DFT results

Compound  Symmetry  Case  Theory  Remark  Result  experiment
zinc-blende CdTe  F-43m  +1.2% uniaxial strain along [001]  GGA-PBEsol  -  density 5.872 g/cm3; nearest-neighbor distance averaged over all atoms 2.804 angstrom; shortest Te nearest-neighbour distance 2.804 angstrom; maximum first-shell Te–neighbour separation r<sub>max</sub> 2.804 angstrom; average transverse strain -0.479 %  unstrained CdTe (cubic, F-43m): density = 5.86 g/cm³
Y<sub>2</sub>AlCoO<sub>6</sub>  #187  -  GGA-PBE  not the ground state; doubtful: it includes the strain energy of another functional's geometry  formation energy -2.7 eV atom⁻¹  -